PBE gives ordered CdSe0.5Te0.5 (R-3m) a density of states within about 0.2 eV of the Fermi energy of 0.324 states/eV per atom and a mean magnitude of the group velocity on the Fermi surface of 4.316 10⁵ m/s.